Simulation summary

BiSbSeTe2, V_Te^{0} (next to 2 Bi and 1 Sb) in a sheet, 20-atom cell
functional: DFT (PBEsol)
height between the outermost atoms: 7.081 Å
mean outward shift of the defect site's first shell of neighbours: -0.094 Å
largest shift of a host atom: 0.233 Å

tungsten molybdenum silicide (WMoSi2) [#164]
functional: PW91
density of states within about 0.2 eV of the Fermi level: 0.471 states/eV per atom
mean Fermi velocity: 3.313 10⁵ m/s

Sc3InSi4O14 [C2]
functional: DFT (PBEsol)
energy of mixing from In2Si2O7 and Sc2Si2O7 in the C2/m structure: 2.512 meV/atom

Na3LiSb2Nb2O12 [#146]
functional: DFT (PBE)
volume: 11.8 Å³/atom